Compound; Symmetry; Method; Remark; ω_max(Γ) [1/cm]
BaRhAg2In4 intermetallic; No. 166; DFT-PBEsol; without LO-TO splitting; 149
MgCd2Zn2S5 (magnesium cadmium zinc sulfide); No. 8; DFT-PBEsol; without LO-TO splitting; 363
BaSrPtGe (barium strontium platinum germanide); No. 160; SevenNet-l3i5 (machine-learned potential); without LO-TO splitting; 154
AgBrCl; No. 11; rVV10; without LO-TO splitting; 225
AgCu9 intermetallic; No. 65; SevenNet-0 (machine-learned potential); without LO-TO splitting; 228
MnAl2Ge (manganese aluminum germanide); No. 63; PET-OMat-S (machine-learned potential); without LO-TO splitting; 351
TaSn2PtSe8 (tantalum tin platinum selenide); No. 6; rVV10; without LO-TO splitting; 214
Sc2ZrPd3 intermetallic; No. 123; PET-OMAD-S (machine-learned potential); without LO-TO splitting; 239